DFT results

According to r²SCAN, Ti3Fe2Os2Si [R-3m] has a formation energy of -0.6 eV per atom. Experimentally, AuCd (phase not stated) has a formation enthalpy of -9.28 kcal/mol (298.15 K). At the r²SCAN level, AuCd [P4/m] (NSP calculation) shows a formation energy of -0.2 eV per atom. At the r2SCAN+rVV10 level, HfSe2S [P21/m] shows a formation energy of -1.2 eV per atom. At the r2SCANh level, Rb2CoPdF6 [Fm-3m] shows a formation energy of -2.5 eV per atom. At the GGA-PBE level, Zr2Ta3Os3Ir2 [Immm] shows a formation energy of -0.5 eV per atom. At the r²SCAN level, BiGaO3 [P4mm] (NSP calculation) shows a formation energy of -1.7 eV per atom. At the r²SCAN level, LiLaSn [P63/mmc] shows a formation energy of -0.7 eV per atom. At the r2SCAN+rVV10 level, HgAs2 [Pna21] shows a formation energy of 0.1 eV per atom. At the r2SCANh level, Ra2BN2H [Cmcm] shows a formation energy of -0.9 eV per atom. At the r²SCAN level, Mn3FeGaS6 [P63] shows a formation energy of -0.9 eV per atom. At the r²SCAN level, LaPdAs [P63/mmc] shows a formation energy of -1.4 eV per atom. At the r2SCAN+rVV10 level, Co3Hf3SbTe3 [R3m] shows a formation energy of -0.6 eV per atom. According to r²SCAN, CeNiBN [P4/nmm] has a formation energy of -1.1 eV per atom. At the GGA-PBE level, LiYPd2 [Fm-3m] shows a formation energy of -0.7 eV per atom. At the rev-vdW-DF2 level, Y2Zr4CN2 [P-3m1] shows a formation energy of -1.1 eV per atom. As measured, Na2Si2O5 (phase not stated) has a formation enthalpy of -591.35 kcal/mol, or -2.8493 eV/atom (298 K, crystalline, from the elements). At the r²SCAN level, Na2Si2O5 [Ccc2] shows a formation energy of -2.7 eV per atom.